{"formula": "C₂₂H₁₈CuN₁₀O₁₄S₄", "sg": "P1̄", "case": "(101̄) surface plane, terminated by 2 H (out of OH₂) over S, C, O (out of OH₂) and C, from the bulk band edges", "xc": "r2SCAN+rVV10", "electron affinity [eV]": 4.14}
{"formula": "Al₂MnTe₄", "sg": "I4̄2m", "case": "(103) surface plane, terminated by Te over Al, from the bulk band edges", "xc": "DFT-HSE06", "electron affinity [eV]": 4.13}
{"formula": "InGeSbO₆", "sg": "P4₂nm", "case": "(110) surface plane, terminated by 2 O over O, from the bulk band edges", "xc": "DFT-r2SCAN", "electron affinity [eV]": 6.51}
{"formula": "Ca₅Te₃O₁₄", "sg": "Cmce", "case": "(110) surface plane, terminated by Ca over half a plane of Ca₂O₂ and O, from the bulk band edges", "xc": "DFT-HSE06", "electron affinity [eV]": 2.67}